[Bi(C4H4O6)(H2O)5]⁺(aq), distorted pentagonal bipyramidal, singlet, ligand bound by 1 alcohol O and 1 carboxyl O, protonated at alcohol O and carboxyl O; ligand, in any protonation state: L-tartrate | ωB97M-V/SMD//B3LYP-D4 with no outer waters | Wiberg bond order from Bi to the ligand's alcohol O 0.60 | Bi–ligand Wiberg bond order (carboxyl O donor) 0.39 | minimum Bi–water Wiberg bond order 0.13 | maximum Bi–OH₂ Wiberg bond index 0.25